- ZrHfSe4 (#12), 2D sheet, 1 layer: PET-OMat-S+D3(BJ) (machine-learned potential) cleavage energy 0.44 J/m²
- SO6I2 (C2/c), sheet, 2 layers: PBE+D3(BJ) cleavage energy 0.25 J/m²
- SnBiSbSe4 (R3m), sheet, 2 layers: LDA cleavage energy 0.28 J/m²
- yttrium monochloride (YCl) (#166), 2D sheet, 1 layer: LDA (remark: doubtful: it includes the strain energy of another functional's geometry) cleavage energy 0.12 J/m²
- 2H-tungsten telluride, 2D sheet, 2 layers: rev-vdW-DF2 cleavage energy 0.35 J/m²
- H2ZnO2 (P-3m1), sheet, 3 layers: PET-MAD-S 1.6+D3(BJ) (machine-learned potential) cleavage energy 0.62 J/m²
- indium monoselenide (InSe) (#160), 2D sheet, 1 layer: PET-MAD-S 1.6+D3(BJ) (machine-learned potential) cleavage energy 0.30 J/m²
- In2SeS (#164), 2D sheet, 2 layers: PBE+D3 cleavage energy 0.30 J/m²
- ZrHf2S2Se4 (#8), 2D sheet, 2 layers: rVV10 cleavage energy 0.39 J/m²
- HfS2 (P63mc), sheet, 1 layer: PBE+D3(BJ) cleavage energy 0.37 J/m²
- FeCdCl4 (#12), 2D sheet, 2 layers: rev-vdW-DF2 cleavage energy 0.22 J/m²
- Ga2TeSe (#186), 2D sheet, 4 layers: PET-MAD-S 1.6+D3(BJ) (machine-learned potential) cleavage energy 0.30 J/m²
- ZrTe2 (P-3m1), sheet, 3 layers: LDA cleavage energy 0.38 J/m²
- monoclinic chromium trichloride, 2D sheet, 1 layer: rev-vdW-DF2 cleavage energy 0.21 J/m²
- InSbSTe2 (#160), 2D sheet, 1 layer: PBE+D3(BJ) cleavage energy 0.44 J/m²
- Bi4Sb2Te9 (#12), 2D sheet, 2 layers: r2SCAN+D3(BJ) (remark: doubtful) cleavage energy 0.29 J/m²
- TiHf2S6 (#12), 2D sheet, 1 layer: rev-vdW-DF2 cleavage energy 0.34 J/m²
- tantalum(IV) sulfide (TaS2) (#166), 2D sheet, 5 layers: rSCAN (remark: doubtful: it includes the strain energy of another functional's geometry) cleavage energy 0.02 J/m²
- 1T-TiTe2 (P-3m1), sheet, 2 layers: r2SCAN+D3(BJ)-ATM cleavage energy 0.35 J/m²
- AuTlI4 (P21/c), sheet, 1 layer: rev-vdW-DF2 cleavage energy 0.21 J/m²
- SnTaSe4 (#10), 2D sheet, 1 layer: PBE+D3(BJ) cleavage energy 0.44 J/m²
- ZrSn2S6 (C2/m), sheet, 2 layers: rev-vdW-DF2 cleavage energy 0.30 J/m²
- YCI (#12), 2D sheet, 1 layer: PBE+D3(BJ) cleavage energy 0.28 J/m²
- CdPSe3 (#148), 2D sheet, 2 layers: PET-OMat-S+D3(BJ) (machine-learned potential) cleavage energy 0.32 J/m²
- MoSeTe (#160), 2D sheet, 4 layers: PET-OMAD-S+D3(BJ) (machine-learned potential) cleavage energy 1.03 J/m²
- 1T-platinum diselenide (#164), 2D sheet, 1 layer: LDA cleavage energy 0.39 J/m²
- Bi2Sb2Se3Te3 (Cm), sheet, 1 layer: r2SCAN+D3(BJ)-ATM cleavage energy 0.25 J/m²
- TaAsCl (#160), 2D sheet, 3 layers: PBE+D3(BJ) cleavage energy 0.55 J/m²
- Bi2MnSe2Te2 (#160), 2D sheet, 2 layers: PET-OMat-S+D3(BJ) (machine-learned potential) cleavage energy 0.39 J/m²
- ZnTa2S4 (#164), 2D sheet, 1 layer: r2SCAN+rVV10 cleavage energy 0.37 J/m²
- CdH2O2 (#164), 2D sheet, 2 layers: r2SCAN+rVV10 cleavage energy 0.62 J/m²
- In2TeSe (P63mc), sheet, 2 layers: LDA cleavage energy 0.16 J/m²